PET-MAD-S 1.6 (machine-learned potential) predicts that ZrTa₅Nb₄ (space group P4/mmm, no. 123) has a bulk modulus B of 117 GPa. HSEsol gives Cl_{Br} (next to 1 Mn) in Rb₂MnBr₄ (space group I4/mmm, no. 139) (1/16 substitution) a theoretical max. energy gap near E_F of 4.470 eV, a theoretical electronic gap between occupied and empty levels of 4.470 eV, a total spin moment per cell of 0.000 μB and a maximum spin magnetic moment on a single atom of 4.508 μB. DFT-LDA gives AuHf(001) (space group P4/nmm, no. 129) (thickness t = 6.3 Å) (remark: doubtful: it includes the strain energy of another functional's geometry) a specific surface energy of 3.21 J m-2. DFT (PBEsol) predicts that Pt_{Y}[0] in Y₂PtPd₅ (space group Pbam, no. 55) (32-atom supercell) has an average outward movement of the atoms coordinating the defect site of -0.068 angstrom and a maximum change in position of a host atom of 0.085 angstrom. r²SCAN+rVV10 gives the (110) surface of TaNi2Ga (space group Fm-3m) (10.4 Å film) a vacuum work function of 4.63 eV. Stillinger-Weber (force field) gives Hg3ZnSe2Te2 (space group R3m) (remark: without LO-TO splitting) a highest phonon wavenumber at q = 0 (without LO–TO splitting) of 295 cm-1. DFT (PBEsol) gives Zr₂Ti₂VN₅(110) (space group I4mm, no. 107) (thickness t = 8.7 Å) a vacuum work function of 2.61 eV. DFT (PBEsol) predicts that Ge_{Bi} in Y₂BiO₂ (space group I4/mmm, no. 139) (1/5 substitution) has a density of states within about 0.4 eV of the Fermi energy of 0.159 states/eV per atom. DFT (r2SCAN) predicts that SrYAuSe₃ (space group Cmcm, no. 63) has a theoretical max. energy gap near E_F of 1.572 eV and a theoretical electronic gap between occupied and empty levels of 1.572 eV. PBEsol0 predicts that Fe substituting for Zn in ZnWO4 (space group P2/c) (1 in 4) has a theoretical max. energy gap near E_F of 2.897 eV, a theoretical electronic gap between occupied and empty levels of 2.897 eV, a total spin moment per cell of 4 μB and a maximum spin magnetic moment on a single atom of 3.596 μB. DFT (PBEsol) gives hR24-tungsten triboride (space group R-3m, no. 166) a density of states within about 0.4 eV of the Fermi energy of 0.096 states/eV per atom. r²SCAN+D3(BJ) predicts that MAX-phase Ti₂AlN has a density of states within about 0.4 eV of the Fermi energy of 0.415 states/eV per atom. DFT (PBEsol) predicts that the (001) face of magnesium orthosilicate (Mg₂SiO₄) (space group Fddd, no. 70) (thickness t = 8.1 Å) has a conduction band minimum below the vacuum level of 3.52 eV. rev-vdW-DF2 predicts that ordered SiSbTe₁.₅S₁.₅ (space group P1, no. 1) has a m_e* of 0.19 m_e. DFT (PBEsol) gives a (001) film of CaLaSi₂ (thickness ≈ 13 Å, indices referred to the ordered cell, Ge substituted for the outermost Si) a vacuum work function of 3.78 eV. DFT (r2SCAN) predicts that Mg₃WN₃(001) (space group Cmcm, no. 63) (thickness t = 11.1 Å) has a theoretical VBM–CBM gap of 0.00 eV.